{"compound": "BaSr2As", "space_group": "R3m", "method": "r2SCAN+rVV10", "shortest Sr–As bond length [Å]": 3.07, "shortest Ba–Sr bond length [Å]": 4.51}
{"compound": "ReCO4N3H6", "space_group": "P-1", "method": "r2SCAN+rVV10", "electron DOS effective mass [m0]": 10, "effective density of states in the conduction band at 300 K [per cm³]": 8.5e+20, "ΔE to next CB [eV]": 0.02, "hole effective mass [m0]": 5.7, "valence-band density-of-states effective mass [m0]": 7.9, "VB effective density of states at 300 K [per cm³]": 5.6e+20}
{"compound": "Rb4YNp3S8", "space_group": "R-3m", "method": "HSE06 hybrid DFT", "computed band gap [eV]": 1.5}
{"compound": "BiSnSe2I", "space_group": "P2_1/m", "method": "r2SCAN+rVV10", "Se 4p electron count per atom (filled states)": 4.5, "occupied Se 4p band centre relative to the VBM [eV]": -2.24, "I 5p electron count per atom (filled states)": 5.3, "occupied I 5p band centre relative to the VBM [eV]": -1.76}
{"compound": "Ba3Au3Ga", "space_group": "C2/m", "method": "r2SCAN meta-GGA", "shear modulus μ [GPa]": 11.4, "tensile modulus [GPa]": 30.5, "Poisson's coefficient ν": 0.34, "density ρ [g/cm³]": 8.10, "incompressibility K [GPa]": 29.8, "universal anisotropic index": 0.88}
{"compound": "YAu4Zn3", "space_group": "R-3m", "method": "r2SCAN meta-GGA", "unscreened intraband plasma energy [eV]": 6.40, "minimum Drude plasma frequency over polarization directions [eV]": 4.91, "lowest plasmon frequency [eV]": 12.09, "plasmonic FOM (−Re ε/Im ε) at 633 nm": 1.2, "solar-weighted absorptance of an optically thick sample [%]": 26, "luminous transmittance T_lum for a 10 nm thin film [%]": 30}
{"compound": "BaMnWO6", "space_group": "P312", "method": "r2SCAN+U", "VB effective density of states at 300 K [per cm³]": 1.2e+20, "spacing between the uppermost valence band and the next one of like spin [eV]": 0.27, "absolute VBM↑–VBM↓ separation [eV]": 0.15}
{"compound": "Ba2CaZn3", "space_group": "Cmmm", "method": "r2SCAN meta-GGA", "mean atomic volume [A^3/atom]": 30}
{"compound": "Y2Pd3GaSn4", "space_group": "P-4m2", "method": "r2SCAN meta-GGA", "Drude plasma frequency [eV]": 3.82, "RMS Fermi velocity [×10⁵ m/s]": 7.03, "ρλ [×10⁻¹⁶ Ω m²]": 25.1, "minimum unscreened plasma frequency [eV]": 2.26, "maximum plasma frequency [eV]": 4.40, "ρλ product along the best axis [×10⁻¹⁶ Ω m²]": 19.6}
{"compound": "Ni5GeO4(BO3)2", "space_group": "Pmc2_1", "method": "r2SCAN+U", "average Bader volume of Ni [Å^3]": 8.6, "average Bader volume of Ge [Å^3]": 6.6, "average Bader volume of B [Å^3]": 1.6, "average Bader volume of O [Å^3]": 11.4}
{"compound": "Ni2InGe", "space_group": "P21/m", "method": "r2SCAN meta-GGA", "elastic stiffness C46 [GPa]": -11.3}
{"compound": "Mg8IrPd2", "space_group": "Immm", "method": "r2SCAN meta-GGA", "reflectance at 450 nm [%]": 57, "reflectance at 550 nm [%]": 59, "reflectance at 633 nm [%]": 66, "reflectance at 650 nm [%]": 67}
{"compound": "CsGaBr3", "space_group": "P2_1/c", "method": "r2SCAN+rVV10", "zz component of the Cs electric-field-gradient tensor in its principal axis system [×10²¹ V/m²]": 4.48, "η_Q(Cs)": 0.97, "Cs quadrupolar coupling magnitude [MHz]": 0.371, "highest ν_NQR(Cs) [MHz]": 0.072, "zz component of the Ga electric-field-gradient tensor in its principal axis system [×10²¹ V/m²]": -9.22, "η_Q(Ga)": 0.10}
{"compound": "YSc2Ga4", "space_group": "I4/mmm", "method": "r2SCAN meta-GGA", "resistivity × MFP, worst axis [×10⁻¹⁶ Ω m²]": 13.5}
{"compound": "Ba4AgGe3", "space_group": "Pmm2", "method": "r2SCAN meta-GGA", "saturation magnetization [T]": 0.033, "Fermi-level spin polarization [%]": -12}
{"compound": "Sr3Zn3In2", "space_group": "Cmcm", "method": "r2SCAN meta-GGA", "CIELAB lightness L*": 81, "a* coordinate in CIELAB color space": -5, "CIE b*": 7, "chroma in the CIE L*a*b* colour space": 8}
{"compound": "Zr2Ni4InAl", "space_group": "P-3m1", "method": "r2SCAN meta-GGA", "mean atoms-in-molecules (AIM) charge on Zr [e]": 1.61, "mean atoms-in-molecules (AIM) charge on Ni [e]": -1.17, "mean atoms-in-molecules (AIM) charge on In [e]": 0.06, "mean atoms-in-molecules (AIM) charge on Al [e]": 1.41}
{"compound": "Ca2Mn2N3", "space_group": "C2/m", "method": "r2SCAN meta-GGA", "ΔH_f [eV per atom]": -0.9}
{"compound": "Ca4LaTe5", "space_group": "I4/mmm", "method": "r2SCAN+rVV10", "luminous transmittance T_lum for a 10 nm thin film [%]": 86, "spectral width of the indefinite-permittivity range [eV]": 0.38, "mean interband ε″ (800–2500 nm)": 3.1}
{"compound": "MgAu2ZnGa", "space_group": "P3m1", "method": "r2SCAN meta-GGA", "elastic stiffness C11 [GPa]": 138, "elastic stiffness C12 [GPa]": 63.8, "elastic stiffness C13 [GPa]": 62.3, "elastic stiffness C33 [GPa]": 213, "elastic stiffness C44 [GPa]": 19.3, "elastic stiffness C14 [GPa]": -1.7}
{"compound": "Mg2Pd4Zn3", "space_group": "C2/m", "method": "r2SCAN meta-GGA", "mean atomic volume [A^3/atom]": 15}
{"compound": "Be(BH4)2", "space_group": "C2/c", "method": "r2SCAN+rVV10", "electron DOS effective mass [m0]": 4.0, "effective density of states in the conduction band at 300 K [per cm³]": 2e+20, "ΔE to next CB [eV]": 0.00, "hole effective mass [m0]": 3.5, "valence-band density-of-states effective mass [m0]": 6.4, "VB effective density of states at 300 K [per cm³]": 4.1e+20}
{"compound": "Sr3SbBO3", "space_group": "P6_3/mmc", "method": "r2SCAN meta-GGA", "Sb 5s electron count per atom (filled states)": 1.8, "occupied Sb 5s band centre relative to the VBM [eV]": -7.42, "Sb 5p electron count per atom (filled states)": 5.0, "occupied Sb 5p band centre relative to the VBM [eV]": -0.49, "B 2p electron count per atom (filled states)": 1.0, "occupied B 2p band centre relative to the VBM [eV]": -5.67}
{"compound": "Ca2Ir3O9", "space_group": "Im-3", "method": "r2SCAN meta-GGA", "largest sphere-integrated spin magnetic moment [μ_B]": 0.59}